Calculated properties

OH adsorbate on Ir(211) precovered with ethylcyclopentadienyl at an areal density of 1.6 nm⁻², 1.82 nm² of surface per periodic cell by rev-vdW-DF2 → shortest bond from adsorbate O to surface Ir 2.12 Å, O-H bond length within the adsorbate 0.98 Å
clean IrO<sub>2</sub>(110) with adsorbed MoO<sub>2</sub>Cl<sub>2</sub>, molecular adsorbate, areal density 0.83 nm⁻² by r²SCAN+rVV10 (remark: the thin slab distorts; at best metastable, as a reacted form is lower in r2SCAN+rVV10) → shortest bond from adsorbate O to surface Ir 1.99 Å, largest change in Mo-O bond length on adsorption 0.064 Å, largest change in Mo-Cl bond length on adsorption -0.026 Å